Calculated properties

r2SCAN meta-GGA predicts that the (010) surface plane of InGaAlP3 in #44 (9.9 Å thick) has a surface formation energy of 0.88 J/m^2.